r2SCAN run on HgMg3O4 (#31) (remark: signs depend on the cell's orientation) finished: electronic contribution to the Pockels coefficient r33 = 2.13 pm/V, electronic contribution to the Pockels coefficient r13 = -0.52 pm/V, electronic contribution to the Pockels coefficient r23 = -0.56 pm/V, electronic contribution to the Pockels coefficient r42 = -0.52 pm/V, electronic contribution to the Pockels coefficient r51 = -0.50 pm/V
r2SCAN run on Sr3GeO5 (#108) (remark: signs depend on the cell's orientation) finished: electronic contribution to the Pockels coefficient r13 = 0.15 pm/V, electronic contribution to the Pockels coefficient r33 = -0.32 pm/V, electronic contribution to the Pockels coefficient r51 = 0.15 pm/V